First-principles data

We ran rev-vdW-DF2//r2SCAN+rVV10 on the reaction O-MoCl4* + H2S → O-MoCl3(SH)* + HCl (co-reactant's ligand exchange; following O-H* + MoCl5 → O-MoCl4* + HCl; the grafted Mo is bonded to one O of the surface) on SiO₂(101) surface (α-cristobalite) bearing 4.9 OH/nm² as single silanols (lateral cell area of 1.63 nm²) (remark: r2SCAN+rVV10 missed its lab check on barriers) and found that its activation energy from the adsorbed state is 0.70 eV, its apparent barrier referenced to separated reactants is 0.01 eV, its energy barrier of the reverse surface reaction, from adsorbed products is 0.37 eV and its overall energy barrier including desorption (largest rise from any state to a later one) is 0.80 eV.
We ran rev-vdW-DF2//r2SCAN+rVV10 on the etch step (*O)2(*SiH)SiF + HF(g) + H2O(g) → (*O)2SiF2 + *SiH2 + H2O(g) (HF breaking the Si-Si dimer bond, with H2O as the proton's relay; O inserted in two of its back bonds) on Si(100)-(2×1):H with one H on each dimer atom (A = 1.18 nm² per surface cell) (remark: r2SCAN+rVV10 missed its lab check on barriers) and found that its activation energy from the adsorbed state is 1.17 eV, its energy of the TS referenced to the separated reactants is 0.42 eV and its transition-state energy relative to the adsorbed products is 2.41 eV.